First-principles data

According to rev-vdW-DF2//r2SCAN+rVV10, the reaction TiI4 → TiI3* + I* at a full inhibitor layer of aniline (bound by aniline → C6H6N* + ½ H2; 4.5 per nm²) on clean TiN(100) (1.78 nm² cell) (remark: not checked against measurements; an unconfirmed saddle) has a transition-state energy (relative to the separated reactants) of 1.81 eV, an activation barrier (from the adsorbed state) of 2.26 eV and a shift of the transition-state energy by the inhibitor (inhibited less uninhibited surface, each at its best site) of 4.91 eV.